compound  case  theory  remark  result
bare CoSi2(111), ending in a Si-Co-Si trilayer  surface Co atom (bonded to 6 Si, and to Cl of the adsorbate; 0.6 Å below the adsorbate-free surface's top heavy atom) beside reacted PCl3 (split into P (on Co and Si), 2 × Cl (on Si) and Cl (on Co and Si)), coverage 0.91 per nm²  PBEsol ΔSCF on r2SCAN+rVV10 geometries  its lab check passed, but had no case like this; its calibration, in a metal, may not carry over; other products may be lower  E_B(Co 2p3/2) (E_F = 0, calibrated to one experimental line) 778.22 eV
clean (0001) surface of cobalt  surface Co atom (bonded to H and 9 Co; level with the adsorbate-free surface's top heavy atom; one of 3 alike) beside reacted AlHMe2 (split into CH3Al (on Co), H (on Co) and CH3 (on Co)), coverage = 1.19/nm2  RPBE ΔSCF on r2SCAN+rVV10 geometries  its lab check passed, but had no case like this; its calibration, in a metal, may not carry over; other products may be lower; about the mean of a spin-split line  E_B(Co 2p3/2) (E_F = 0, calibrated to one experimental line) 778.17 eV
clean (110) surface of tungsten  Co atom (in C11H10Co2O5; bonded to 5 C and Co, and to W of the surface) of the adsorbed product of the step CCTBA → CO* + C11H10Co2O5* (CCTBA dissociates at its Co-C bond), coverage = 0.88/nm2  RPBE ΔSCF on r2SCAN+rVV10 geometries  its lab check passed, but had no case like this; its calibration, in a metal, may not carry over; the product may have lower forms; less sure for a transition metal in a compound  E_B(Co 2p3/2) (E_F = 0, calibrated to one experimental line) 779.35 eV
clean (0001) surface of ruthenium  Co atom (bonded to 3 C and N, and to 2 Ru of the surface) of intact adsorbed Co(CO)3(NO), coverage = 0.99/nm2  r2SCAN ΔSCF on r2SCAN+rVV10 geometries  its lab check passed, but had no case like this; partly dissociated, with a bond stretched by over 18%; its calibration, in a metal, may not carry over; less sure for a transition metal in a compound  E_B(Co 2p3/2) (E_F = 0, calibrated to one experimental line) 779.16 eV
p(2×2) asymmetric-dimer reconstruction of clean Ge(100)  Co atom (bonded to 5 C and Co) of intact adsorbed dicobalt hexacarbonyl tert-butylacetylene, coverage = 0.78/nm2  r2SCAN ΔSCF on r2SCAN+rVV10 geometries  its lab check passed, but had no case like this; partly dissociated, with a bond stretched by over 18%; its calibration, in a metal, may not carry over; less sure for a transition metal in a compound  Co 2p3/2 binding energy (referenced to the vacuum level of the adsorbate-free surface, calibrated to one measured line) 785.53 eV